Compound  Space group  Functional  Remark  Energy of mixing from CaLa2RhO6 and CaLa2RhS6 in the R-3 structure [meV/atom]
RhLa2CaS2O4  P-1  SevenNet-0 (machine-learned potential)  doubtful: the cell and its end members may not have kept one structure  41.39
RhLa2CaS5O  P1  r2SCAN  doubtful: the cell and its end members may not have kept one structure  -44.76